{"compound": "the gas-phase ion-pair formation e⁻ + RuOI → RuI⁺ + O⁻ + e⁻", "method": "r2SCAN-D4//ωB97X-D3(BJ)", "remark": "not checked against measurements; a ground state's spin is unsure", "thermochemical onset at 0 K [eV]": 11.38}
{"compound": "the gas-phase dissociative electron attachment e⁻ + Zr(vinyl)(OMe)3 → Zr(OMe)3 + C2H3⁻", "method": "PBE0-D3(BJ)//ωB97X-D3(BJ)", "remark": "not checked against measurements", "thermochemical onset at 0 K [eV]": 2.80}
{"compound": "polar dissociation of an isolated Nb(SH)4 molecule to Nb(SH)3⁺ and SH⁻ by electron impact", "method": "CCSD(T)//ωB97X-D3(BJ)", "remark": "not checked against measurements", "thermochemical onset at 0 K [eV]": 8.60}
{"compound": "the gas-phase dissociative ionization e⁻ + ZnMe2(thf) → ZnMe2⁺ + THF + 2 e⁻", "system": "thf: tetrahydrofuran", "method": "ωB97M-V//ωB97X-D3(BJ)", "remark": "not checked against measurements", "thermochemical onset at 0 K [eV]": 9.32}
{"compound": "dissociative ionization of gas-phase HfCl2(NH3) by electron impact to give HfCl(NH3)⁺ + Cl + 2e⁻", "method": "PBE0-D3(BJ)//ωB97X-D3(BJ)", "remark": "not checked against measurements", "thermochemical onset at 0 K [eV]": 10.79}
{"compound": "the gas-phase dissociative ionization e⁻ + LuOF → LuF⁺ + O + 2 e⁻", "method": "ωB97M-V//ωB97X-D3(BJ)", "remark": "not checked against measurements", "thermochemical onset at 0 K [eV]": 12.23}
{"compound": "gas-phase ion-pair formation e⁻ + Ga(allyl)Me → Ga(allyl)⁺ + CH3⁻ + e⁻", "method": "B2GP-PLYP-D3(BJ)//ωB97X-D3(BJ)", "remark": "not checked against measurements", "thermochemical onset at 0 K [eV]": 8.45}
{"compound": "gas-phase dissociative ionization e⁻ + Hf(NMe2)(OMe) → Hf(OMe)⁺ + NMe2 + 2 e⁻", "method": "r2SCAN-D4//ωB97X-D3(BJ)", "remark": "not checked against measurements", "thermochemical onset at 0 K [eV]": 9.68}
{"compound": "process AlH2(OSiH3)(g) + e⁻ → AlH2(g) + SiH3O⁺(g, rearranged) + 2e⁻", "method": "r2SCAN-D4//ωB97X-D3(BJ)", "remark": "not checked against measurements", "thermochemical onset at 0 K [eV]": 11.94}
{"compound": "gas-phase dissociative electron attachment e⁻ + InMe2(NH3) → InMe(NH3) + CH3⁻", "method": "B2GP-PLYP-D3(BJ)//ωB97X-D3(BJ)", "remark": "not checked against measurements", "thermochemical onset at 0 K [eV]": 1.21}
{"compound": "the gas-phase ion-pair formation e⁻ + BCl3(OH2) → BCl3⁻ + H2O⁺ + e⁻", "method": "r2SCAN-D4//ωB97X-D3(BJ)", "remark": "not checked against measurements", "thermochemical onset at 0 K [eV]": 11.91}
{"compound": "gas-phase dissociative electron attachment e⁻ + RhMe(CO) → Rh(CO)⁻ + CH3", "method": "CCSD(T)//ωB97X-D3(BJ)", "remark": "not checked against measurements; some of this molecule's thresholds have a large triples correction", "thermochemical onset at 0 K [eV]": 0.94}
{"compound": "gas-phase dissociative electron attachment e⁻ + MoCl4(PMe3)2 → MoCl3(PMe3)2⁻ + Cl", "method": "ωB97M-V//ωB97X-D3(BJ)", "remark": "not checked against measurements", "thermochemical onset at 0 K [eV]": 1.39}
{"compound": "gas-phase dissociative electron attachment e⁻ + AsH2(NEt2) → AsH2⁻ + NEt2", "method": "PBE0-D3(BJ)//ωB97X-D3(BJ)", "remark": "not checked against measurements", "thermochemical onset at 0 K [eV]": 0.94}
{"compound": "gas-phase ion-pair formation e⁻ + Hdmpd → CH3C(CH)CH3⁺ (rearranged) + CH3CCH2⁻ + e⁻", "system": "parent molecule: 2,4-dimethyl-1,3-pentadiene", "method": "ωB97M-V//ωB97X-D3(BJ)", "remark": "not checked against measurements", "thermochemical onset at 0 K [eV]": 11.00}
{"compound": "dissociative (e,2e) ionization of gas-phase BH3(AsH3) to AsH3⁺ and neutral BH3", "method": "PBE0-D3(BJ)//ωB97X-D3(BJ)", "remark": "not checked against measurements", "thermochemical onset at 0 K [eV]": 10.52}
{"compound": "NH2⁻ formation via Ru atom loss upon electron attachment to gas-phase Ru(NH2)", "method": "ωB97M-V//ωB97X-D3(BJ)", "remark": "not checked against measurements; an atom's spin-orbit lowering may be too small", "thermochemical onset at 0 K [eV]": 2.15}
{"compound": "dissociative (e,2e) ionization of gas-phase SnH2(C2H4) to C2H4⁺ and neutral SnH2", "method": "CCSD(T)//ωB97X-D3(BJ)", "remark": "not checked against measurements", "thermochemical onset at 0 K [eV]": 10.97}
{"compound": "Cd–H bond cleavage on electron attachment to gas-phase CdH giving H⁻ and neutral Cd", "method": "ωB97M-V//ωB97X-D3(BJ)", "remark": "not checked against measurements", "thermochemical onset at 0 K [eV]": 0.06}
{"compound": "gas-phase dissociative ionization e⁻ + Ga(NHMe)3 → Ga(NHMe)2⁺ + NHMe + 2 e⁻", "method": "PBE0-D3(BJ)//ωB97X-D3(BJ)", "remark": "not checked against measurements", "thermochemical onset at 0 K [eV]": 9.68}
{"compound": "gas-phase ion-pair formation e⁻ + GaHMe2 → GaMe2⁺ + H⁻ + e⁻", "method": "ωB97M-V//ωB97X-D3(BJ)", "remark": "not checked against measurements", "thermochemical onset at 0 K [eV]": 8.54}
{"compound": "gas-phase dissociative electron attachment e⁻ + SiMe3(NMe2) → SiMe3⁻ + NMe2", "method": "PBE0-D3(BJ)//ωB97X-D3(BJ)", "remark": "not checked against measurements", "thermochemical onset at 0 K [eV]": 3.12}
{"compound": "gas-phase dissociative electron attachment e⁻ + Nb(NtBu)Cl2 → NbCl2⁻ + NtBu", "method": "PBE0-D3(BJ)//ωB97X-D3(BJ)", "remark": "not checked against measurements; a ground state's spin is unsure", "thermochemical onset at 0 K [eV]": 4.13}
{"compound": "TeS(g) + e⁻ → Te⁻(g) + S(g)", "method": "CCSD(T)//ωB97X-D3(BJ)", "remark": "not checked against measurements", "thermochemical onset at 0 K [eV]": 1.26}